DFT results

Ti substituting for Si at the (111) twin boundary in MnP-type NiSi, most stable site, one solute atom per 1.14 nm²
functional: DFT (r2SCAN)
shortest Ti–Ni interatomic distance involving the solute: 2.38 angstrom
shortest Ti–Si interatomic distance involving the solute: 2.71 angstrom
Ti solute charge from Bader analysis: 1.45 e
Ti solute Voronoi volume: 13.7 Å³